DFT results

Q: What does r2SCAN give for ordered Hf$_{0.25}$Zr$_{0.75}$Ag$_{2}$ (Immm, no. 71)?
A: The average volume per atom is 18.7 A^3/atom.

Q: What does HSE03 give for Au$_{8}$WNb (Cmmm, no. 65)?
A: The average volume per atom is 17.2 A^3/atom.

Task: estimate the PBEsol result for Pd$_{2}$SrGe$_{2}$ (I4/mmm, no. 139).
Answer: average volume per atom 19.4 A^3/atom

Task: estimate the LDA result for RuB (Immm, no. 71).
Answer: average volume per atom 10.0 A^3/atom